Simulation summary

Compound  Case  Functional  Remark  Activation barrier (from the adsorbed state) [eV]
α-cristobalite SiO2(101) with 4.9 single silanols per nm²  etch step (*O)SnF3 + HF(g) + H2O(g) → *OH + H2O(g) + SnF4(g) (HF breaking the last Sn-O back bond, with H2O as the proton's relay; once the site has reacted with 2 HF; Sn in place of the reacting Si atom; the site also has a dative bond to *OH), 1.63 nm² cell  HSE06-D3(BJ)//r2SCAN+rVV10  r2SCAN+rVV10 missed its lab check on barriers; a barrierless path may exist; a higher saddle may lie on the way; a lower adsorbed state, with the proton already passed, may exist; a proton is already shared or passed in the adsorbed state; the saddle covers only a later part of the step  1.18